First-principles data

| Formula | Symmetry | Functional | Remark | Result |
|---|---|---|---|---|
| In₂SiF₆ | Fm3̄m | DFT-r2SCAN | - | hole self-trapping energy 1.99 eV; hole polaron level depth (ε_pol − E_VBM) 4.22 eV |
| molybdenum tetrafluoride oxide | I4 | r²SCAN+rVV10 | - | hole self-trapping energy 1.26 eV; hole polaron level depth (ε_pol − E_VBM) 3.20 eV; self-trapped hole (STH) migration energy 0.37 eV |
| Ge₃F₈ | P2₁/c | r²SCAN+rVV10 | - | hole self-trapping energy 1.50 eV; hole polaron level depth (ε_pol − E_VBM) 3.49 eV |
| Ga3SiCN3 | Pm | DFT-r2SCAN | no self-trapped carrier was found | hole self-trapping energy 0.00 eV |
| Bi2O3 | Fd-3m | r²SCAN+rVV10 | - | hole self-trapping energy 0.60 eV; hole polaron level depth (ε_pol − E_VBM) 1.51 eV |
| C₂N₂Se | Cmce | r²SCAN+rVV10 | no self-trapped carrier was found | hole self-trapping energy 0.00 eV |
| La₂SmO₃I₃ | Cmme | r²SCAN+rVV10 | - | hole self-trapping energy 0.17 eV; hole polaron level depth (ε_pol − E_VBM) 0.97 eV |
| AgB₃O₅ | Pna2₁ | DFT-r2SCAN | - | hole self-trapping energy 0.55 eV; hole polaron level depth (ε_pol − E_VBM) 1.39 eV |
| Sn₂(BF₄)F₃ | Pnma | r²SCAN+rVV10 | - | hole self-trapping energy 1.24 eV; hole polaron level depth (ε_pol − E_VBM) 3.02 eV |
| Zn₂NHF₂ | Cc | DFT-r2SCAN | - | hole self-trapping energy 0.67 eV; hole polaron level depth (ε_pol − E_VBM) 1.63 eV |
| Mg₃Zn₁₅Ge₂F₄₀ | Pm | DFT-r2SCAN | - | hole self-trapping energy 1.76 eV; hole polaron level depth (ε_pol − E_VBM) 3.35 eV |
| Ga₂Al₄O₉ | P3̄c1 | DFT-r2SCAN | - | hole self-trapping energy 0.82 eV; hole polaron level depth (ε_pol − E_VBM) 2.30 eV |
| HfGe₇O₁₆ | Fmmm | DFT-r2SCAN | - | hole self-trapping energy 0.29 eV; hole polaron level depth (ε_pol − E_VBM) 1.41 eV |
| LuCuO₂ | P6₃/mmc | DFT-r2SCAN | - | hole self-trapping energy 0.13 eV; hole polaron level depth (ε_pol − E_VBM) 0.73 eV |
| low-barium disilicate | - | DFT-r2SCAN | - | hole self-trapping energy 1.08 eV; hole polaron level depth (ε_pol − E_VBM) 2.57 eV |
| Si₁₂B₁₃O₂₄N₁₃ | P6̄ | r²SCAN+rVV10 | no self-trapped carrier was found | hole self-trapping energy 0.00 eV |
| RbAcS₂ | R3̄m | r²SCAN+rVV10 | - | hole self-trapping energy 0.25 eV; hole polaron level depth (ε_pol − E_VBM) 0.86 eV |
| Na₂Ca₃(O₂)₄ | C2/c | DFT-r2SCAN | - | hole self-trapping energy 1.22 eV; hole polaron level depth (ε_pol − E_VBM) 2.75 eV |
| Mg₃Zn₁₂GeF₃₂ | C2 | r²SCAN+rVV10 | - | hole self-trapping energy 1.69 eV; hole polaron level depth (ε_pol − E_VBM) 3.22 eV |
| olivine-type LiScSiO₄ | - | DFT-r2SCAN | - | hole self-trapping energy 0.81 eV; hole polaron level depth (ε_pol − E_VBM) 2.15 eV |
| Ba₂TiSnO₆ | Fm3̄m | DFT-r2SCAN | - | hole self-trapping energy 0.24 eV; hole polaron level depth (ε_pol − E_VBM) 0.98 eV |
| rhombohedral sodium metaniobate | R3c | DFT-r2SCAN | - | hole self-trapping energy 0.58 eV; hole polaron level depth (ε_pol − E_VBM) 1.72 eV |
| calcium metatantalate | Pnma | DFT-r2SCAN | - | hole self-trapping energy 0.85 eV; hole polaron level depth (ε_pol − E_VBM) 2.24 eV |
| Sr₃GeO₄(O₂) | Pbcn | DFT-r2SCAN | - | hole self-trapping energy 1.17 eV; hole polaron level depth (ε_pol − E_VBM) 2.45 eV |
| LiZnBeAlSe4 | Pc | r²SCAN+rVV10 | no self-trapped carrier was found | hole self-trapping energy 0.00 eV |
| Rb2SiBr4 | P21/m | DFT-r2SCAN | - | hole self-trapping energy 1.30 eV; hole polaron level depth (ε_pol − E_VBM) 2.65 eV |
| yttrium orthoscandate | R3̄ | DFT-r2SCAN | - | hole self-trapping energy 0.53 eV; hole polaron level depth (ε_pol − E_VBM) 1.50 eV |
| RbGa₄O(OH)₃F₈ | P1 | DFT-r2SCAN | - | hole self-trapping energy 1.50 eV; hole polaron level depth (ε_pol − E_VBM) 3.05 eV |
| alpha-PbO2-type germanium(IV) oxide | Pbcn | DFT-r2SCAN | - | hole self-trapping energy 0.61 eV; hole polaron level depth (ε_pol − E_VBM) 1.77 eV |
| La2Si2O7 | C2/m | DFT-r2SCAN | - | hole self-trapping energy 0.87 eV; hole polaron level depth (ε_pol − E_VBM) 2.27 eV; depth of the self-trapped hole level on O 2.27 eV |
| Zn₃Al₄O₉ | R3m | DFT-r2SCAN | - | hole self-trapping energy 0.43 eV; hole polaron level depth (ε_pol − E_VBM) 1.18 eV |
| LiSbF6 | R-3 | DFT-r2SCAN | - | hole self-trapping energy 1.75 eV; hole polaron level depth (ε_pol − E_VBM) 4.67 eV |